Formula, Space group, Functional, Computed energy gap [eV]
RbP4O6Br, P6/mmm, HSE, 4.05